Calculated properties

At the r2SCAN level, MgZnAl3 in #11 shows a perceptual lightness L* of 94, an a* of 0.00, a b* coordinate in CIELAB colour space of 0.00 and a C* value in CIELAB color space of 0.00. According to r2SCAN, Ba2Ca2Mg15 in #166 has a perceptual lightness L* of 91, an a* of 0.00, a b* coordinate in CIELAB colour space of 4 and a C* value in CIELAB color space of 4. At the r2SCAN level, Sc5ZrGa6 in Cmmm shows a perceptual lightness L* of 81, an a* of 0.00, a b* coordinate in CIELAB colour space of 3 and a C* value in CIELAB color space of 3. At the r2SCAN level, SrLa2Ir9 in #166 shows a perceptual lightness L* of 83, an a* of 2, a b* coordinate in CIELAB colour space of 2 and a C* value in CIELAB color space of 3.